Computed values

formula & case & functional & remark & result \\
\hline
amorphous Al2O3 with 7.2 OH per 100 Å² of surface & full inhibitor layer of imidazole (bound by imidazole → imidazole*), supercell area 1.11 nm², surface density 1.8 molecules per nm² & ωB97M-V//r2SCAN+rVV10 & r2SCAN+rVV10 missed its lab check on layers' densities and losses; one more molecule would fit; one patch of a glass that a learned potential made; the slab has a lower form & mean ΔE_rxn per molecule -1.37 eV; re-adsorption reaction energy of the least strongly bound molecule -1.20 eV \\
amorphous HfO2 with 6.7 OH per 100 Å² of surface & full inhibitor layer of pyridine (bound by pyridine → pyridine*), supercell area 1.19 nm², surface density 1.7 molecules per nm² & ωB97M-V//r2SCAN+rVV10 & r2SCAN+rVV10 missed its lab check on layers' densities and losses; one more molecule would fit; one patch of a glass that a learned potential made; this layer may not form & mean ΔE_rxn per molecule -1.20 eV; re-adsorption reaction energy of the least strongly bound molecule -0.92 eV \\
clean copper (111) surface & full inhibitor layer of N,N-dimethylaniline (bound by PhNMe2 → C8H10N* + ½ H2), supercell area 1.48 nm², surface density 2.0 molecules per nm² & r2SCAN+rVV10 & this method missed its lab check on layers' densities and losses; the full layer is unfavourable at 200 °C and 100 Pa; this layer may not form & mean ΔE_rxn per molecule -0.29 eV; re-adsorption reaction energy of the least strongly bound molecule -0.28 eV \\
clean molybdenum (110) surface & full inhibitor layer of aniline (bound by aniline → C6H6N* + ½ H2), supercell area 1.54 nm², surface density 2.6 molecules per nm² & rev-vdW-DF2//r2SCAN+rVV10 & r2SCAN+rVV10 missed its lab check on layers' densities and losses & mean ΔE_rxn per molecule -2.77 eV; re-adsorption reaction energy of the least strongly bound molecule -2.52 eV \\
O-covered TiN(111) (1 ML O in the sites the next N layer would occupy), 1/3 of the O carrying H & full inhibitor layer of butylphosphonic acid (bound by BuPO3H2 → BuPO3H2*), supercell area 1.62 nm², surface density 4.9 molecules per nm² & optB88-vdW//r2SCAN+rVV10 & r2SCAN+rVV10 missed its lab check on layers' densities and losses & mean ΔE_rxn per molecule -1.94 eV; re-adsorption reaction energy of the least strongly bound molecule -1.79 eV \\
clean tungsten (110) surface & full inhibitor layer of iodoethane (bound by EtI → C2H4* + I* + ½ H2), supercell area 1.48 nm², surface density 2.7 molecules per nm² & rev-vdW-DF2//r2SCAN+rVV10 & r2SCAN+rVV10 missed its lab check on layers' densities and losses; the first product reacted further & mean ΔE_rxn per molecule -2.81 eV; re-adsorption reaction energy of the least strongly bound molecule -2.44 eV \\
methylated amorphous SiO2 (a model of SiOCH), with 2.8 Si-CH3 and 1.4 OH per nm² & full inhibitor layer of phenol (bound by phenol → C6H5O* + H*, opening a bond of the surface), 1.45 nm² cell, 3.4 molecules per nm² & r2SCAN+rVV10 & this method missed its lab check on layers' densities and losses; one patch of a glass that a learned potential made; the slab may have a lower form; this layer may not form & mean ΔE_rxn per molecule -0.80 eV \\
clean platinum (111) surface & full inhibitor layer of butanethiol (bound by BuSH → C4H9S* + ½ H2), supercell area 1.67 nm², surface density 5.4 molecules per nm² & optB88-vdW//r2SCAN+rVV10 & r2SCAN+rVV10 missed its lab check on layers' densities and losses & mean ΔE_rxn per molecule -1.53 eV; re-adsorption reaction energy of the least strongly bound molecule -1.38 eV \\
clean ruthenium (0001) surface & full inhibitor layer of (3-aminopropyl)triethoxysilane (bound by APTES → SiC9H22NO3* + ½ H2), supercell area 1.57 nm², surface density 1.3 molecules per nm² & rev-vdW-DF2//r2SCAN+rVV10 & r2SCAN+rVV10 missed its lab check on layers' densities and losses & mean ΔE_rxn per molecule -2.12 eV; re-adsorption reaction energy of the least strongly bound molecule -1.79 eV \\
a-Si3N4 slab terminated by NH2 (4.3 nm⁻²) and NH (4.3 nm⁻²) & full inhibitor layer of pyrrole (bound by pyrrole → C4H4N* + H*, opening a bond of the surface), supercell area 1.16 nm², surface density 1.7 molecules per nm² & HSE06-D3(BJ)//r2SCAN+rVV10 & r2SCAN+rVV10 missed its lab check on layers' densities and losses; one more molecule would fit; one patch of a glass that a learned potential made; sensitive to the site; the slab has a lower form; this layer may not form & mean ΔE_rxn per molecule -1.55 eV; re-adsorption reaction energy of the least strongly bound molecule -1.13 eV \\